[r2SCAN+rVV10] KLa3Se4 (R-3m, #166): volume per atom = 29.9 Å³ per atom
[DFT (r2SCAN)] Nb12Sn3Sb (Fm-3): volume per atom = 18.6 Å³ per atom
[PBE0] BaSr7Ac8Ga8Ti8O48 (F-43m, #216), without spin polarization: volume per atom = 12.1 Å³ per atom
[DFT (r2SCAN)] CsCl-type CeAl: volume per atom = 25.6 Å³ per atom